Calculated properties

## RbH<sub>2</sub>OF (Pnma)
HISS results
calculated band gap: 8.42 eV

## PdRb2I6 (1 1 1) surface (Fm-3m), t_film = 6.4 Å
rev-vdW-DF2 results
calculated band gap: 0.34 eV

## (100)-oriented Ag<sub>2</sub>CdSiTe<sub>4</sub> surface (I-42m), 12.5-Å-thick slab
HSE06 results
calculated band gap: 1.62 eV

## (11-20)-oriented Pb<sub>2</sub>CdSTe<sub>2</sub> surface (P-3m1), 8.7-Å-thick slab
PBEsol results
calculated band gap: 0.86 eV